First-principles data

crystal  space group  method  result
LaAuOSe  P4bm  r²SCAN shifted to the HSE06 gap  refractive index at long wavelengths 2.79; electronic permittivity 7.77; refractive index at 589 nm 3.18; birefringence at long wavelengths 0.008; birefringence at 589 nm 0.108; onset of direct absorption at 1 per μm 2.10 eV
MnGeO  Imm2  DFT (r2SCAN)  log moment slope with log volume 0.24; hydrostatic bulk modulus 69.7 GPa